| crystal | space group | system | method | remark | hole effective mass m<sub>h</sub>* harmonically averaged over directions [m_e] |
|---|---|---|---|---|---|
| TeSe5 | C2 | +1.2% biaxial strain in the (001) plane | PBE+D3(BJ) | doubtful: the gap is so narrow that the bands may be inverted | 0.197 |
| ordered RbTa<sub>0.5</sub>Nb<sub>0.5</sub>O<sub>3</sub> | Pm, #6 | - | DFT-PBEsol | doubtful | 1.642 |